Calculated properties

one-shot HSE06 on r2SCAN+rVV10 orbitals and geometries predicts that a slab model of the orthorhombic Pca21 ZrO₂ (111) surface (free-standing, 6 cation layers) (P ∥ c, 1 × (OH⁻ at +P, H⁺ at −P), 1 Sr_Zr + 1 V_O per 46 Å² cell, dopants in the +P surface cation layer) (remark: not checked against measurements; includes a lasting rearrangement of the host; sensitive to the arrangement of H; the k-mesh can miss a band edge) has an ionisation energy (polarization's positive face) of 6.66 eV, an ionisation energy (polarization's negative face) of 7.05 eV, an electron affinity (polarization's positive face) of 1.15 eV, an electron affinity (polarization's negative face) of 1.54 eV and a calculated band gap (counting any surface states) of 5.5 eV. DFT-r2SCAN predicts that the N-Si pair (N_{O}–Si_{Al}) in rhombohedral LAO (minimum-energy configuration at every charge state) (remark: rough, as the host's stress is far from linear; not checked against measurements) has a pressure coefficient of the transition level's height above the valence band (+4/+1) of -36 meV/GPa and a pressure coefficient of the transition level's depth below the conduction band (+4/+1) of 30 meV/GPa. optB88-vdW//rev-vdW-DF2 gives the dissociation SiH₂I₂* → SiHI₂* + H* on the Ni-terminated δ-Ni₂Si(100) surface (axis setting b < a < c) precovered with 22.9 Ni atoms per nm² (surface cell area 1.05 nm²) (remark: the same calculation in rev-vdW-DF2 missed its lab check on clean surfaces' barriers; the saddle is mainly another motion than the bond's breaking; it binds differently on the clean surface; further bonds break past the saddle) an energy of the transition state less that on the clean surface, both relative to the gas of 0.74 eV. binary-encounter-Bethe (BEB) theory on G0W0 levels//ωB97X-D3(BJ) gives gaseous Y(allyl)3 (name: tris(allyl)yttrium) (remark: not checked against measurements) a peak total electron-impact ionization cross section of 30.4 Å² and an electron energy at the peak of the ionization cross section of 68 eV. DFT-r2SCAN gives Pca2₁ HfO₂ with Ca on 6.25% and Nb on 12.5% of the cation sites (0 GPa, Hf₂₆Nb₄Ca₂O₆₄ quasirandom supercell, single configuration) (remark: not checked against measurements) a Hill bulk modulus of 199 GPa and a Hill shear modulus of 101 GPa. DFT-r2SCAN predicts that ordered Y-for-W substitution (1 per 16 W sites) in tungsten (W) [Im3̄m] (uncharged W₁₅Y ordered cell, symmetry Pm-3m) has a mean lattice constant a (of the host's cell) of 3.194 Å. DFT-HSE06 predicts that a Li-on-Al substitution in wurtzite aluminum nitride [P6₃mc] (charge +1, spin 3/2, about C3v symmetry, nucleus: N with 4 Al at 1.87 to 1.94 Å, 3.13 Å from the atom with the most spin) has a principal ¹⁴N hyperfine value (smallest in size) of 0.24 MHz, a principal ¹⁴N hyperfine value (middle in size) of 0.24 MHz, a principal ¹⁴N hyperfine value (largest in size) of 1.01 MHz and a core-polarization part of the isotropic ¹⁴N hyperfine coupling of -0.48 MHz. ωB97M-V/SMD//B3LYP-D4 predicts that aqueous HF₂⁻ cleaving the Si-Si bond of Si(OH)₃-SiH₂BH₃⁻ (boron-doped Si, cluster model) (1 M etchant, 3 more waters treated explicitly, associative channel) (remark: this method missed its lab check; the change with temperature is unreliable; continuum solvation is poor at so high a charge) has a Gibbs energy barrier at 80 °C (largest rise from the reactants or any minimum reached first) of 136.6 kJ/mol and a log10 of the Eyring rate per bond in s⁻¹ (80 °C, 1 mol/L of etchant) of -7.3. optB86b-vdW on r2SCAN geometries predicts that Co diffusing by the vacancy mechanism in hafnium diboride (HfB₂) [P6/mmm] (substitutional on the Hf site, paired with V_Hf) (remark: not checked against measurements; an upper bound; activation energies built on it missed their lab check) has a migration barrier (within the (001) plane) of 4.55 eV and a top of the highest hop in which the guest moves (above the lowest guest-vacancy pair) of 1.42 eV. DFT-r2SCAN gives an O atom (bonded to 4 In at 2.12 to 2.38 Å) in amorphous In-Ga-Zn oxide (In:Ga:Zn = 10:1:1) (defect-free, quenched sample 6) (remark: such values missed their lab check; a learned potential made the glass) a quadrupole coupling C_Q of ¹⁷O of 1.50 MHz and a field-gradient asymmetry η of 0.89. HSE06 on r2SCAN geometries predicts that an O atom (bonded to 4 In; 2.62 Å from the defect) at interstitial H (charge -1; as H on metal; nearest metals In at 1.9 Å, In at 2.0 Å, In at 2.6 Å, In at 3.2 Å and In at 3.5 Å) in a-In-Zn-O (cation ratio In:Zn = 1:1) (remark: such values missed their lab check; a learned potential made the glass; usually not the lowest form at this charge) has a quadrupole coupling C_Q of ¹⁷O of -2.61 MHz. RPBE//rev-vdW-DF2 gives atomic I adsorbed on Si-terminated C54-TiSi2(111) precovered with 4.4 CH3CH(CH3)O per nm² (surface cell area 1.36 nm²) (remark: the same calculation in rev-vdW-DF2 missed its lab check on clean surfaces; the surface itself rearranges; the layer rearranges into a higher form than its reference, and a lower one may exist; the layer has a lower arrangement that the search missed; the search may have missed a lower arrangement of the layer) an adsorption energy (negative if bound) of -1.00 eV and a change in adsorption energy from the clean surface (positive if weaker) of 0.96 eV. PBEsol on HSE06 geometries gives Se on O's site in monoclinic HfO2 [P21/c] (charge +3, spin 1/2, on the O site with 3 Hf at a mean 2.08 Å, about C1 symmetry, nucleus: O with 4 Hf at 2.12 to 2.39 Å, 3.14 Å from the atom with the most spin) (remark: this charge is never the stable one) an isotropic ¹⁷O hyperfine coupling a of -4.83 MHz, an axial ¹⁷O hyperfine coupling b (A∥ = a + 2b) of -4.72 MHz, a quadrupole coupling eQVzz/h of ¹⁷O of -0.68 MHz and a net spin on the atom (in its Voronoi cell) of 0.037 electrons. ωB97M-V//r2SCAN+rVV10 gives the ligand transfer F* + BCl3 → Cl* + BFCl2, which hands Cl to a top Ba atom (originally bonded to 7 F) on BaF₂(111) slab (1.48 nm² surface cell) (remark: not checked against measurements) an adsorption energy before reaction (negative if bound) of -1.72 eV, a reaction energy (from the separated reactants to the separated products) of -0.94 eV, a reaction energy (from the separated reactants to the adsorbed products, before desorption) of -1.29 eV and a desorption energy of the gaseous product of 0.35 eV. DD-r2SCAN gives the Zn-vacancy pair (Zn_{In}–V_{O}) in bixbyite indium(III) oxide [Ia3̄] (minimum-energy configuration at every charge state) (remark: not checked against measurements) a lowest principal value of the elastic dipole (positive if it expands the crystal) (charge +1, Fermi level at the valence band top) of -5.3 eV, a middle principal value of the elastic dipole (positive if it expands the crystal) (charge +1, Fermi level at the valence band top) of -1.5 eV and a highest principal value of the elastic dipole (positive if it expands the crystal) (charge +1, Fermi level at the valence band top) of 0.5 eV. ωB97M-V/C-PCM//B3LYP-D4 predicts that the aqueous cleavage of the Si-Ge bond of Si(OH)2-Ge on an edge of a ten-atom cage cut from silicon and capped with H, as on a (100) face, with Si elsewhere (a cluster model of SiGe) by HF (3 additional explicit water molecules, 1 M etchant, associative pathway, not the lowest path found) (remark: this method missed its lab check; ωB97M-V's barriers for Ge and SiGe are far above those from measured etch rates) has a Gibbs energy barrier at 25 °C (largest rise from the reactants or any minimum reached first) of 72.9 kJ/mol.